Computed values

Q: What does SevenNet-l3i5 (machine-learned potential) give for Rb2PdF3Cl (space group Amm2) (+4.5% shear strain between [001] and [010])?
A: The lowest optical-branch frequency at the BZ center (negative for an imaginary mode) is 53.16 1/cm.

Q: What does PBEsol give for MgCd4O5 (space group I-4) (remark: without LO-TO splitting)?
A: The highest-frequency Γ mode without LO–TO splitting is 506 1/cm.

Task: estimate the v2-sregTM result for Mg3ZnGe2O8 (space group R-3m) (on the lattice of Mg3ZnSi2O8).
Answer: calculated Eg (direct) 3.114 eV

Q: What does RS-DDH give for Mg3CdO4 (space group Imm2) (on the lattice of Mg3ZnO4)?
A: The calculated Eg (direct) is 4.990 eV.

Measurements on MgZn (phase not stated) find a resistivity of 35.088 μΩ cm (polycrystal, 313 K, electrical conductivity, deformed sample).
Task: estimate the r2SCAN result for MgZn (space group Cmmm).
Answer: ρ(300 K) 8.1 μΩ·cm

Task: estimate the vdW-DF-C09 result for Cs4Na4PoTe3 (space group I4mm).
Answer: heat of formation -1.15 eV/atom

Q: What does PET-OMat-S (machine-learned potential) give for Mg3ZnO4 (space group C2/m) (-0.8% biaxial strain in the (010) plane)?
A: The average volume per atom is 9.7 Å³ per atom.

Task: estimate the LDA (VWN) result for SrRu2GeAs (space group I4mm).
Answer: average DOS within approximately ±0.2 eV of the Fermi level 0.508 states/eV per atom

Q: What does HSE06 give for CuAgGeSeTe2 (space group P21)?
A: The calculated band gap Eg is 0.59 eV.

Q: What does HSE06 give for In3AlN3Sb (space group P3m1) (on the lattice of In3AlN3As)?
A: The lowest optical-branch frequency at the BZ center (negative for an imaginary mode) is 33.55 1/cm.

Q: What does LDA give for half-Heusler TiPtGe (space group F-43m) (at 12 GPa)?
A: The calculated Eg (direct) is 1.869 eV.

Q: What does WC give for Fe3N2 (space group I4/mmm) (+1.5% uniaxial strain along [100], other dimensions held) (remark: not the ground state)?
A: The average DOS within approximately ±0.4 eV of the Fermi level is 1.177 states/eV per atom and the maximum site-projected spin moment is 2.460 Bohr magnetons.

Task: estimate the HSE06 result for inverse Heusler Mn2RuSn (space group F-43m) (-1.5% biaxial strain in the (111) plane).
Answer: lowest optical-branch frequency at the BZ center (negative for an imaginary mode) 141.6 1/cm

Task: estimate the r2SCAN result for As3BN4 (space group P-43m).
Answer: heat of formation 0.86 eV/atom

Task: estimate the HSE06 result for LiFeO6Cl (space group P312).
Answer: average volume per atom 9.6 Å³ per atom

Task: estimate the HSE06 result for PtFe3 (space group R-3m).
Answer: heat of formation -0.19 eV/atom

Q: What does r2SCAN give for TiNbPd4 (space group Cmmm) (remark: doubtful: the cell and its end members may not have kept one structure)?
A: The NbPd2–TiPd2 mixing energy (I4/mmm endmembers as reference) is -15.44 meV per atom.

Q: What does GAM give for InSi (space group Cmcm)?
A: The average DOS within approximately ±0.2 eV of the Fermi level is 0.412 states/eV per atom.

Q: What does r2SCAN give for Ga2PN (space group P4/mmm)?
A: The average DOS within approximately ±0.4 eV of the Fermi level is 0.366 states/eV per atom and the highest Gamma-point phonon wavenumber of the calculated cell is 407.5 1/cm.

Q: What does r2SCAN+SOC give for CaSrF2 (space group C2/m)?
A: The average volume per atom is 22.3 Å³ per atom.

Q: What does HSE06 give for Rb2TeBr3Cl3 (space group Cm)?
A: The average volume per atom is 35.0 Å³ per atom.

Q: What does PBEsol give for In4N3As (space group P3m1) (remark: without LO-TO splitting)?
A: The highest-frequency Γ mode without LO–TO splitting is 527 1/cm.

Task: estimate the r2SCAN result for VAu (space group P4/nmm) (at 16 GPa).
Answer: cell length a 3.120 Å, lattice parameter c 5.906 Å, ρ 14.32 g/cm^3 and average nearest-neighbour interatomic distance 2.607 Å

Q: What does SevenNet-l3i5 (machine-learned potential) give for CrFeB2 (space group Amm2)?
A: The Hill-averaged shear modulus GH is 122.4 GPa, the E_Hill is 315.2 GPa, the Poisson's ratio (Hill) is 0.287, the polycrystalline longitudinal sound velocity is 7.954 km/s, the transverse elastic wave velocity in the polycrystal is 4.344 km/s and the ΘD (elastic) is 712.9 K.

Task: estimate the HSE06 result for FeB-type TiSi (space group Pnma) (+1% biaxial strain in the (001) plane).
Answer: average DOS within approximately ±0.2 eV of the Fermi level 0.184 states/eV per atom

Q: What does M08-HX give for rhombohedral Al4C3 (space group R-3m) (+1.12% shear strain between [1-100] and [0001])?
A: The calculated Eg (direct) is 5.351 eV.

Task: estimate the rMGGAC result for NaLiH4O2BrI (space group Pm).
Answer: average electron effective mass 0.40 mₑ

Q: What does PBEsol give for NbMo2C (space group Cmcm) (on the lattice of NbV2C)?
A: The average DOS within approximately ±0.2 eV of the Fermi level is 0.534 states/eV per atom.

Q: What does r2SCAN give for MgZnSb2O7 (space group C2)?
A: The average electron effective mass is 0.32 mₑ.

Task: estimate the MACE-MPA-0 (machine-learned potential) result for HfTa2Ge2Si4 (space group C222).
Answer: lowest optical-branch frequency at the BZ center (negative for an imaginary mode) 103.7 1/cm

Task: estimate the r2SCAN result for TiSi2C3 (space group Imm2) (remark: without LO-TO splitting).
Answer: highest-frequency Γ mode without LO–TO splitting 800 1/cm

Task: estimate the r2SCAN result for Sr2CaSbBrCl2 (space group P4/mmm).
Answer: reciprocal of the direction-averaged inverse hole effective mass 0.375 mₑ and highest Gamma-point phonon wavenumber of the calculated cell 241.7 1/cm